DFT results

At the r2SCAN level, tetragonal Ta2VMo3 (space group #123) shows a density of electronic states g(E) within roughly 0.2 eV on either side of the Fermi level of 0.715 states/eV per atom.

At the r2SCAN level, orthorhombic SrCaInN (space group #63) shows a cell volume per atom of 24.4 Å³/atom.

At the LDA level, the (010) surface of orthorhombic ScInN2 (space group #26) (12.2 Å thick layer) shows an electron affinity of 4.34 eV.

At the r2SCAN+rVV10 level, zinc-blende BN shows a calculated largest eigenvalue gap in the neighborhood of the Fermi level of 4.963 eV and a calculated E_gap (HOMO-LUMO) of 4.963 eV. When BN (F-43m) is measured, the band gap is 6.1 eV (cubic, single crystal, indirect, absorption onset, reflectance and transmittance).

At the HSE06 level, Os at the Fe position (Os_{Fe}) in trigonal Ba3RuFe2O9 (space group #164) (substitution level 1/4) (remark: doubtful) shows a net magnetic moment of the simulation cell (spin only) of 18 Bohr magnetons and a largest local spin magnetic moment μ_spin of 4.210 Bohr magnetons.

At the BLYP level, trigonal Ta2VO6 (space group #162) shows a largest local spin magnetic moment μ_spin of 2.548 Bohr magnetons.

According to PBEsol+SOC, Se at the I position (Se_{I}) in rhombohedral Cs2ScTlI6 (space group #148) (substitution level 1/18) has a net magnetic moment of the simulation cell (spin only) of 1.008 Bohr magnetons, a largest local spin magnetic moment μ_spin of 0.304 Bohr magnetons and a maximum absolute m_orb over all atomic sites of 0.026 Bohr magnetons.

At the PBEsol+DMFT level, Zn at the Al position (Zn_{Al}) (site 1 of 4) in tetragonal Co3Cu4Al7 (space group #123) (14.3% Zn doping) shows a max. long-lived d moment (PM state) of 0.277 Bohr magnetons and a maximum equal-time d-shell moment of 1.327 Bohr magnetons.

At the r2SCAN+rVV10 level, Cd at the Tl position (Cd_{Tl}) in trigonal CsHgTlCl6 (space group #149) (substitution level 1/6) shows a net magnetic moment of the simulation cell (spin only) of 1 Bohr magnetons and a largest local spin magnetic moment μ_spin of 0.080 Bohr magnetons.

According to HISS, the (110) surface of L21 YAg2In (9.7 Å thick layer) has an electron work function of 3.91 eV.

At the HSE12s level, BaPbMgN6Ge6O6 (space group R3) (remark: doubtful: it includes the strain energy of another functional's geometry) shows a mixing enthalpy with respect to R-3 Ba2MgN6Ge6O6 and R-3 Pb2MgN6Ge6O6 of 4.577 meV atom⁻¹.

According to v2-sregTM, a neutral As interstitial (As_{i}) in triclinic In2AlPAs2 (space group #1) (24 atoms per supercell) has a calculated E_gap (HOMO-LUMO) of 0.000 eV.

According to LDA, BaTiP2O8 (space group P-3) (remark: doubtful) has a conduction-band effective mass of 3.33 m0.

According to HSE06, the (0001) surface of hexagonal Li3As (space group #194) (3.9 Å thick layer) has an ionization potential (IP) of 3.25 eV.

At the PET-OMat-S (machine-learned potential) level, tetragonal Mo2Ni11PdZn2 (space group #139) shows a B0 of 192 GPa.

According to PBEsol, tetragonal BaZnBiSb (space group #139) has a formation energy from the elements of -0.60 eV per atom.

According to r2SCAN, the (11-20) surface of rhombohedral RbLi2BiCl6 (space group #148) (9.9 Å thick layer) (remark: doubtful: the cell's symmetry or starting geometry may have kept it from a lower structure) has an ionization potential (IP) of 7.29 eV.

At the HISS level, the (11-20) surface of Ga4AlN2As3 (space group R3m) (5.5 Å film) shows a calculated direct gap Eg,dir of 1.540 eV.

According to PBE0, I at the Br position (I_{Br}) in orthorhombic RbKPdBr4 (space group #47) (substitution level 1/16) has a calculated largest eigenvalue gap in the neighborhood of the Fermi level of 3.308 eV and a calculated E_gap (HOMO-LUMO) of 3.308 eV.

According to HSE06, a neutral H interstitial defect (H_{i}) in orthorhombic MgFeCr4O8 (space group #44) (relative to the pure elements, supercell of 28 atoms) (remark: doubtful: it includes the strain energy of another functional's geometry) has an energy of formation of 2.41 eV.

According to PBEsol, tetragonal Y8Al (space group #139) (remark: without LO-TO splitting) has an ω_max(Γ) of 184 cm⁻¹.

At the HSE06 level, a neutral N interstitial (N_{i}) in trigonal HfZrTi4N6 (space group #156) (relative to the pure elements, supercell of 48 atoms) (remark: doubtful: it includes the strain energy of another functional's geometry) shows an energy of formation of 4.00 eV.

At the HSE06 level, the (001) surface of CaBiO2Cl (space group P21/m) (14.9 Å film) shows a surface formation energy of 0.64 J/m^2.

According to PBEsol, Tl at the Sn position (Tl_{Sn}) (site 3 of 3) in monoclinic Sn3Ge13 (space group #8) (substitution level 1/6) has a substitution energy of 0.93 eV.

According to r2SCAN+SOC, Zn substituting for Ag (next to 6 Ag and 6 Al) in NiAg2Al5 (space group R3m) (1 in 8) has a density of electronic states g(E) within roughly 0.4 eV on either side of the Fermi level of 0.407 states/eV per atom.

At the SOGGA level, the (110) surface of tetragonal Rh2PdZn3 (space group #123) (8.4 Å thick layer) (remark: doubtful: it includes the strain energy of another functional's geometry) shows a surface formation energy of 1.99 J/m^2.

At the AM05 level, a neutral missing Al atom (v_{Al}) (site 3 of 4) in monoclinic Ga2Al4As3Sb3 (space group #6) (relative to the pure elements, supercell of 24 atoms) (remark: doubtful: it includes the strain energy of another functional's geometry) shows an energy of formation of 1.81 eV.

At the r2SCAN level, a neutral missing Cu atom (v_{Cu}) in tetragonal RhPtCu2 (space group #123) (32 atoms per supercell) shows a mean outward NN displacement Δr around the defect of -0.033 angstrom and a largest displacement of a host atom of 0.074 angstrom.

According to r2SCAN, the (110) surface of monoclinic Zr2CoGa (space group #11) (9.1 Å thick layer) has a density of electronic states g(E) within roughly 0.2 eV on either side of the Fermi level of 0.924 states/eV per atom.

At the SOGGA level, Hg at the Al position (Hg_{Al}) in tetragonal AlNbO4 (space group #109) (substitution level 1/6) (remark: doubtful: it includes the strain energy of another functional's geometry) shows a substitution energy of 8.82 eV.

According to MEAM (force field), the (0001) surface of hexagonal TiCo3 (space group #194) (14.4 Å thick layer) has a surface formation energy of 2.43 J/m^2.

At the HSE12s level, a neutral Sc-on-Te antisite defect (Sc_{Te}) (next to 3 Cu and 2 Sc) in monoclinic CsSc3Cu2Te6 (space group #12) (36 atoms per supercell) shows a largest local spin magnetic moment μ_spin of 0.797 Bohr magnetons.